amorphous InGaZnO4 (cooled at 270 K/ps), In atom (neighbours O at 2.09, 2.12, 2.13, 2.22, 2.41 and 2.56 Å; nearest metal Zn at 3.19 Å; 3.37 Å from the defect) at an O vacancy (charge +2; the missing O was bonded to 1 In, 1 Ga and 2 Zn; nearest metals Zn at 1.6 Å, In at 2.3 Å, Zn at 2.3 Å, Ga at 2.7 Å and In at 3.4 Å) by r2SCAN meta-GGA (remark: such values missed their lab check, which had only other elements; a learned potential made the glass) → ¹¹⁵In NQCC (C_Q) -187 MHz, EFG asymmetry parameter η 0.76